First-principles data

CaSn2 in P-3m1, under uniaxial strain of +3% in the [11-20] direction
functional: PET-OMat-S (machine-learned potential)
lowest zone-centre optic mode frequency (negative when imaginary): 118.7 cm-1